Within PET-OMat-S (machine-learned potential), Pb₄Se₃Sn₂Te₃ (No. 12) is found to have a heat of formation of -0.4 eV atom⁻¹.